Simulation summary

HSE06 predicts that the (100) surface of BaMgGa3 (space group I-4m2) (11.3 Å film) (remark: doubtful: it includes the strain energy of another functional's geometry) has a surface energy γ of 0.8 J/m².
HSE06 gives the (1 0 0) AuAg₂In surface (space group I4̄m2) (8.3 Å thick film) (remark: doubtful: it includes the strain energy of another functional's geometry) a surface energy γ of 0.8 J/m².
r2SCAN+rVV10 predicts that tungsten replacing zirconium in ZrTi₂NiSi₄ (space group Pm) (1 out of 4) has a substitution energy of 1.8 eV.
HSE12 predicts that Cu₂HgBr₃I (space group P1) has a calculated largest energy gap near the Fermi level of 2.051 eV and a calculated gap between the highest occupied and lowest unoccupied levels of 2.051 eV.
PBEsol gives LiBaGaP₂ (space group C2/m) a volume per atom of 21 A^3/atom.
PBEsol gives silver replacing copper in Cu₃AsS₄ (space group P4̄3m) (1 out of 12) an average DOS within approximately ±0.4 eV of the Fermi level of 0.391 states/eV per atom.
HSE06 gives carbon replacing boron in CaPt₃B (space group P6̄m2) (1 out of 6) a substitution energy of 3.2 eV.
LDA predicts that the (1 0 0) Rb₅Cl₄I surface (space group C2/m) (20.5 Å thick film) has a VBM depth below vacuum of 4.5 eV.
HSE06+D3(BJ) gives At₂Br (space group C2) (remark: doubtful) a harmonic mean of the directional hole effective masses of 0.585 m_e.
HSE06 predicts that the (112̄0) Ag₂Cu₅ surface (space group R3̄m) (5.3 Å thick film) has a work function of 4.2 eV.
GAM gives the (112̄0) ZrNi₂Sn surface (space group P6₃/mmc) (10.6 Å thick film) (remark: doubtful: it includes the strain energy of another functional's geometry) a surface energy γ of 1.8 J/m².
N12-SX gives the (0 0 1) IrPTe surface (space group P2₁/c) (9.1 Å thick film) a calculated minimum direct band gap of 0.474 eV.
r2SCAN predicts that CsAcS₂ (space group R3m) has an a-axis lattice constant of 4.455 angstrom and a unit cell dimension c of 24.68 angstrom.
r2SCAN predicts that sulfur replacing oxygen in γ-magnesium orthogermanate (1 out of 32) has an a-axis lattice constant of 8.322 angstrom, an average distance from the dopant site to its nearest neighbor of 2.094 angstrom and a relative change in volume per atom of 2.705 %.
LDA gives Pt₁₀NiPd (space group Cm) a magnetic moment per atom of 0.1 μ_B/atom.
r2SCAN gives Co₃IrAl₂Ga₂ (space group Pmmm) an average distance d_avg from Ga to the 8 nearest atoms of 2.506 angstrom.